Simulation summary

Within TASK, AuMnS2 (R-3m) is found to have a N(E) within ~0.2 eV of E_F of 0.466 states/eV per atom, a mean Fermi speed of 3.678 10⁵ m/s, a DOS spin polarization near E_F of 43.03 % and a maximum local spin moment of 3.628 Bohr magnetons.
Within SCAN+rVV10, triclinic Ge1 Pd2 S8 Si1 (P-1) is found to have an orientationally averaged effective hole mass (harmonic average) of 0.929 mₑ and an E_mix (ref. PdSiS4 and PdGeS4, both C2/m) of 1.895 meV atom⁻¹.